First-principles data

[rev-vdW-DF2] atomic Cl on the Si-terminated hexagonal MoSi2(10-11) surface, 1.4 Cl atoms/nm², most stable site: ν_min(Cl) (lowest of 3 modes, fixed host) = 120 cm⁻¹, second lowest of the three Cl normal-mode frequencies in a rigid host = 172 cm⁻¹, wavenumber ν̃ of the highest of three localised chlorine vibrations in a static lattice = 251 cm⁻¹
[binary-encounter-Bethe (BEB) theory on Hartree-Fock orbitals with an ωB97M-V threshold] gaseous SiBr(NMe2), name: bromo(dimethylamido)silicon (remark: this method missed its lab check): maximum total electron-impact ionization cross section = 14.7 Å²
[LC-ωPBE-D3(BJ)/SMD//B3LYP-D4] the aqueous cleavage of the Si-N bond of Si(NH2)(OH)2-N(SiH3)2 (a cluster model of silicon nitride) by H2PO4⁻, 3 further explicit waters, etchant at 1 mol/L, associative path (remark: this method missed its lab check; the change with temperature is unreliable; probably overstates the barrier, as another protonated group would leave first; ωB97M-V's Si-N barriers are far below those from measured etch rates): log10 of the per-bond transition state theory rate in s⁻¹ at 80 °C in 1 M etchant = 6.6, log10 of the per-bond transition state theory rate in s⁻¹ at 160 °C in 1 M etchant = 6.9
[hybrid DFT (HSE06)] interstitial O near the interface of amorphous SiO2 on amorphous InGaZnO4 (model 2), 4.0 Å into the amorphous InGaZnO4 from interface 2, bonded to 2 In + 1 Zn at charge +2, bonded to 2 In + 1 Zn at charge -2 (remark: one site in one model; the defect moves or rebonds away from this site): total spin moment in charge state -2 = 0.00 μ_B, nearest-neighbor distance of the O atom, to Zn, charge state -2 = 1.946 Å, q_IAO(O), charge state -2 = -0.99 e
[rev-vdW-DF2] COOH on Ru(10-15) at an initial Cp coverage of 1.8 nm⁻², 1.69 nm² cell (remark: this method missed its lab check on clean surfaces; the clean surface's cell may differ in width): adsorption energy penalty vs. the clean surface (positive = weaker binding) = -0.17 eV
[r²SCAN+rVV10] hydrogenated a-C containing 36 atom % H (C96H54 supercell), reaction C-C + HBr → C-Br + H-C of one molecule with one C-C bond, at one 1.57 Å bond picked as typical, with the attacked C bonded to 1 H and 3 C, and the leaving C to 4 C at angles of 98°, 104° and 121° to the bond (remark: this method missed its lab check on reaction energies; the glass is a bond-switching model; the product is barely a minimum): Gibbs free energy of reaction at 25 °C with each gas at 1 bar = 4.76 eV, Gibbs free energy of reaction at 400 °C with each gas at 1 bar = 5.40 eV, Gibbs free energy of reaction at 900 °C with each gas at 1 bar = 6.23 eV
[r²SCAN ΔSCF] monoclinic zirconia (space group P2_1/c), rhenium substituting for zirconium (Re_Zr), charge +3, atom: Zr with 7 O at 2.04 to 2.31 Å, 4.0 Å from the defect (remark: such values missed their lab check, which had only other elements): Zr 3d core-level shift (CLS) referenced to the ideal bulk crystal = 0.68 eV, initial-state component of the zirconium 3d XPS chemical shift, referenced to the defect-free host = 0.69 eV, screening contribution to the Zr 3d binding-energy shift with respect to the pristine crystal = -0.01 eV
[DFT (r2SCAN)] low-density amorphous InGaZnO4 (mass density 5.53 g/cm³) containing an O_i defect, at a site where it rests at charge 0 as a peroxide ion, with O bonded to Ga at 1.86 Å, and O bonded to Zn at 2.12 Å, Zn at 2.14 Å, In at 2.22 Å, Fermi level at the conduction band minimum, against ½O2 (remark: a learned potential made the glass; not checked against measurements, and a related check on crystals missed; one site in one model; a lower form exists): E^f (q = -2) = -0.92 eV
[r²SCAN+rVV10] isolated Ga adatom on Mo(110) (remark: this method missed its lab check on metal adatoms): atomic adsorption energy with respect to the isolated atom (negative means binding) = -3.816 eV
[r²SCAN on HSE06 geometries] diamond (carbon), substitutional iron dopant (Fe_C), charge -1, spin 1/2, about C3v symmetry, nucleus: C with 4 C at 1.52 to 1.55 Å, 3.84 Å from the atom with the most spin, mean of 3 alike (remark: in a test radical the isotropic part was over 25% off the all-electron value): ¹³C Fermi contact term a = 27.3 MHz, b(¹³C) (where A∥ = a + 2b) = 2.06 MHz
[r²SCAN+rVV10//rev-vdW-DF2] Cu(acac)2 adsorbed on Al-terminated θ-CuAl2(001) precovered with 21.9 Cu per nm², 1.83 nm² cell, acac: acetylacetonate (remark: the same calculation in rev-vdW-DF2 missed its lab check on clean surfaces; the surface itself rearranges; the layer rearranges into a lower form than its reference; an adsorbed state may be short-lived; it may split as it lands; the layer is metastable; the clean surface was searched harder than the layer): adsorption energy penalty vs. the clean surface (positive = weaker binding) = 0.46 eV
[DFT (r2SCAN)] a-GaZnO (Ga:Zn = 1:2), Zn atom (bonded to 4 O; to 5 O without the defect; 2.33 Å from the defect) at an O vacancy (charge +2; the missing O was bonded to 1 Ga and 3 Zn; nearest metals Zn at 2.3 Å, Zn at 2.8 Å, Zn at 3.3 Å, Zn at 3.3 Å and Zn at 3.6 Å) (remark: not checked against measurements; a learned potential made the glass; includes a lasting rearrangement of the glass; without the cell's charged background, about 0.2 eV higher per unit of positive charge; with the core hole its sign may differ): initial-state contribution to the Zn 1s binding energy shift from the average over Zn atoms in the defect-free film = 0.42 eV, ΔEB(Zn 1s, initial state) with respect to the same site in the defect-free cell = 0.45 eV
[RPBE//rev-vdW-DF2] additional F atom adsorbed on the Si-terminated (10-12) surface of TaSi2 carrying 19.6 preadsorbed F per nm², 1.53 nm² cell (remark: the same calculation in rev-vdW-DF2 missed its lab check on clean surfaces; the surface itself rearranges; the layer rearranges into a lower form than its reference; the layer has a lower arrangement that the search missed; may include a further rebuilding of the surface): adsorbate binding energy (negative = attractive) = -4.59 eV, adsorption energy penalty vs. the clean surface (positive = weaker binding) = 0.11 eV
[DFT (PBEsol)] La,Gd-codoped polar orthorhombic (Pca2_1) Hf0.5Zr0.5O2 with La on 6.25% and Gd on 6.25% of the cation sites and compensating vacancies on 3.12% of the O sites, stress-free, one quasi-random Hf14Zr14La2Gd2O62 cell (remark: not checked against measurements): K_VRH = 197 GPa, VRH shear modulus = 85 GPa
[HSE06 on r²SCAN geometries] amorphous Ga-Zn oxide (Ga:Zn = 1:1), O atom (bonded to 2 Ga and 1 Zn; 3.45 Å from the defect) at an O vacancy (charge 0; the missing O was bonded to 2 Ga and 1 Zn; nearest metals Zn at 1.4 Å, Ga at 1.7 Å, Ga at 3.0 Å, Ga at 3.1 Å and Ga at 3.4 Å) (remark: such values missed their lab check; a learned potential made the glass): ¹⁷O quadrupole coupling constant (C_Q) = 5.50 MHz
[r²SCAN+rVV10] O/Ir(111) at θ = 1/4 ML, fcc hollow sites, (2×2), band of the bend of CH bonded to two C and Ru (mixed with the bend of CH bonded to two C and Ir; the 3rd highest in wavenumber of 6 such; 3 modes per cell) at the reacting site after the step RuCp2 → Ru(C5H5)* + C5H5*, 1.0 nm² cell (remark: the product may have lower forms): weight of the assigned motion in the band = 53 %
[harmonic transition-state theory on optB88-vdW//rev-vdW-DF2] the reaction SiH2Cl2* → SiH2Cl* + Cl* on Ru/Si-terminated CsCl-type RuSi(110) precovered with 7.2 Cl per nm², 0.97 nm² cell (remark: the same calculation in rev-vdW-DF2 missed its lab check on clean surfaces' barriers; the layer rearranges into a higher form than its reference, and a lower one may exist; the saddle has no imaginary mode on a rigid slab; the surface itself rearranges; the saddle is mainly another motion than the bond's breaking): log10 of the forward rate constant in s⁻¹ at 200 °C = 6.0, log10 of the forward rate constant in s⁻¹ at 300 °C = 7.2, log10 of the forward rate constant in s⁻¹ at 400 °C = 8.1
[PBEsol ΔSCF on r²SCAN+rVV10 geometries] bare (110)-oriented tungsten surface, surface W atom (bonded to H and 10 W, and to I of the adsorbate; 0.1 Å above the adsorbate-free surface's top heavy atom) beside reacted HI (split into I (on W) and H (on W)), coverage 0.88 per nm² (remark: its lab check passed, but had no case like this; other products may be lower): EB(W 4f7/2) (EF = 0, calibrated to one experimental line) = 31.36 eV, ΔBE(W 4f7/2) vs. the substrate peak = -0.04 eV
[harmonic transition-state theory on optB88-vdW//rev-vdW-DF2] reaction Mo(NH2)Cp2* + H* → Mo(NH2)(Cp)* + CpH* on Mo/N-terminated β-Mo2N(001) (remark: the same calculation in rev-vdW-DF2 missed its lab check on barriers; only an estimate, as no saddle converged): common logarithm of the rate constant of the back reaction in s⁻¹ per site, at 300 °C and unit coverages = -9.4
[LAK with a full core hole on r²SCAN geometries] amorphous In-Ga-Zn oxide (In:Ga:Zn = 3:1:2), O atom (neighbours Zn at 1.95 Å (which has 4 O), Zn at 2.07 Å (4 O), In at 2.18 Å (5 O), In at 2.22 Å (5 O)), defect-free, quenched sample 6, 1 eV broadening, energy scale calibrated to ZnO's measured peak (remark: such values missed their lab check; a learned potential made the glass): O K-edge XANES onset energy at σ = 0.25 Mb = 531.47 eV, centre of gravity of the oxygen K-edge X-ray absorption spectrum over 528–548 eV = 538.29 eV, photon energy of the 1st of 3 absorption maxima at the oxygen K edge = 535.3 eV, O K-edge absorption peak energy (2nd of 3 peaks) = 538.1 eV, E_peak (O K-edge absorption, peak 3 of 3) = 545.9 eV
[r²SCAN+rVV10] InF3 (01-12) surface, ligand transfer F* + AlCl(CH3)2 → Cl* + AlF(CH3)2, which hands Cl to a top In atom (originally bonded to 6 F; already with 1 Cl in place of as many F), 1.17 nm² cell (remark: not checked against measurements; other bonds change too): energy of reaction between the separated reactants and the separated products = -0.20 eV, energy change from the separated reactants to the products as adsorbed, desorption not included = -2.51 eV, energy change on desorption of the gaseous product = 2.31 eV
[DFT (r2SCAN)] amorphous phase of In-Ga-Zn-O with 1:4:1 cation stoichiometry, O atom (bonded to 2 Ga and 1 Zn; 3.65 Å from the defect) at interstitial H (charge -1; as a hydroxyl; nearest metals Zn at 2.7 Å, In at 2.7 Å, In at 3.1 Å, Zn at 3.2 Å and Ga at 3.3 Å) (remark: such values missed their lab check; a learned potential made the glass; metals trap two of the electrons, and in HSE06 such forms are almost never as stable as charge +1): ¹⁷O quadrupole coupling constant (C_Q) = 4.73 MHz, quadrupolar asymmetry parameter ηQ = 0.30
[PBEsol on HSE06 geometries] cassiterite (tin dioxide), indium substituting for tin neighboring fluorine substituting for oxygen (In_Sn–F_O), charge +1, spin 1/2, about Cs symmetry, nucleus: Sn with 6 O at 2.05 to 2.08 Å, 4.87 Å from the atom with the most spin, mean of 2 alike (remark: the isotropic part lacks core polarization): isotropic ¹¹⁹Sn hyperfine coupling constant A_iso = 21.0 MHz, anisotropic ¹¹⁹Sn hyperfine coupling constant b (A∥ = a + 2b) = -0.35 MHz
[r²SCAN+rVV10 with PBEsol's Born charges and ε∞] perovskite SrHfO3:In,Nb (1 In_Hf + 1 Nb_Hf per 8 f.u.), lowest arrangement found, stress-free, space group P-1, pseudocubic axes a ≤ b ≤ c, single domain at 0 K and fixed strain (remark: this method missed its lab check): orientationally averaged static dielectric constant = 31.9, a-axis static dielectric constant = 35.0, static permittivity in the b direction = 33.8, static permittivity εc = 27.0
[rev-vdW-DF2] surface-hydroxylated α-Al2O3(0001) with bridge-bonded OH at an areal density of 15.3 nm⁻², band of the Al-O stretch of OH bonded to two Al (the higher in wavenumber of 2 such; one mode per cell) at the reacting site after the step O-SiMe3* + TiCl4 → O-TiCl3* + SiMe3Cl (earlier: SiMe3(NMe2) binds at O-H and loses NMe2 as HNMe2), 1.4 nm² cell (remark: not checked against measurements; the product may have lower forms; less sure, as it couples to atoms that were held): infrared intensity I⊥ (per cell, field perpendicular to the surface plane) = 2.9 km/mol
[HSE06 + transition-state theory with a kT/h prefactor] germanium dangling bond with three silicon neighbors near the interface between SiO2 and relaxed Si0.75Ge0.25(001), 0.5 Å into the Si0.75Ge0.25 from interface 2, total charge +1, reaction: Ge-H → bare Ge + H in a nearby bond (remark: one path at one site in one model; the products have a lower arrangement; this method missed its lab check): log10 of the ZPE-corrected reverse rate constant in s⁻¹ at 125 °C = 6.8, log10 of the ZPE-corrected reverse rate constant in s⁻¹ at 400 °C = 9.6
[RPBE on r²SCAN geometries] beryllium in place of an tantalum atom in amorphous Ta4N5, mean over sites (remark: not checked against measurements; a learned potential made the glass; some hops differ from the host atom's; only 1 site gave a value; sites were chosen for an easy hop of the host's atom): solute–vacancy binding energy for an adjacent Ta vacancy (positive = attraction) = 0.08 eV
[r²SCAN+rVV10 with PBEsol's Born charges and ε∞] perovskite LaLuO3, (110) film at 0% biaxial strain, space group P-1, pseudocubic axes a ≤ b, single domain at 0 K and fixed strain (remark: not checked against measurements): orientationally averaged static dielectric constant = 29.8, static dielectric constant perpendicular to the film = 31.0, a-axis static dielectric constant = 27.9, static permittivity in the b direction = 33.7, static permittivity εc = 27.9
[DFT (r2SCAN)] amorphous form of Ga2O3, Ga atom (bonded to 4 O; 3.37 Å from the defect) at an O vacancy (charge 0; the missing O was bonded to 3 Ga; nearest metals Ga at 1.4 Å, Ga at 1.7 Å, Ga at 2.5 Å, Ga at 3.3 Å and Ga at 3.4 Å) (remark: not checked against measurements; a learned potential made the glass; with the core hole its sign may differ): initial-state contribution to the Ga 1s binding energy shift from the average over Ga atoms in the defect-free film = 0.14 eV, ΔEB(Ga 1s, initial state) with respect to the same site in the defect-free cell = -0.08 eV
[hybrid DFT (HSE06)] wurtzite ZnO (space group P63mc), S on O's site, charge +1, spin 1/2, about C1 symmetry, nucleus: O with 4 Zn at 1.96 to 1.98 Å, 3.24 Å from the atom with the most spin (remark: this charge is never the stable one; not fully relaxed; probably depends on the cell's size; sensitive to the k-mesh; rough, as it's sensitive to the k-mesh): Fermi contact hyperfine coupling a_iso of ¹⁷O = -2.48 MHz, anisotropic ¹⁷O hyperfine coupling constant b (A∥ = a + 2b) = -5.59 MHz
[r²SCAN+rVV10] self-supporting (101)-cut sheet of tetragonal anatase (I41/amd) TiO2 made up of 6 layers of cations, 2×1 cell, bare, doped with 1 Ca for Ti and 1 O vacancy per 39 Å² cell, dopants in the outermost cation layer (remark: not checked against measurements): solution energy (taking up rock-salt CaO and giving off rutile TiO2) = 0.326 eV per Ca, change in vacuum-level offset upon doping (face nearer the dopants minus far face) = -1.49 eV
[HSE06 ΔSCF on r²SCAN+rVV10 geometries] Ge(100)-(2×1) slab with one OH at the same end of every dimer in a row and one H at the opposite end, I atom (in HISi; bonded to Si) of reacted SiH2I2 (split into H3IO2Si (with H2O2 from the slab, with no bond to the surface), H (on Ge) and I (on Ge)), coverage 0.78 per nm² (remark: not checked against measurements; other products may be lower): chemical shift ΔEb of the iodine 3d5/2 binding energy relative to iodine bonded to silicon in SiH2I2 vapour = -1.74 eV